near-interface V_O, monoclinic ZrO2(001) on amorphous SiO2 (depth 3.5 Å into m-ZrO2 measured from interface 2, 3 Zr neighbours) was studied in TASK (remark: one site in one model; shallow levels aren't counted; the defect moves or rebonds away from this site; a nearby site is lower; a lower state of another sort isn't counted), where its most stable charge state for E_F at the valence band maximum of monoclinic ZrO2 equals 2 e and its q_stable (E_F at CBM of m-ZrO2) equals 0.00 e.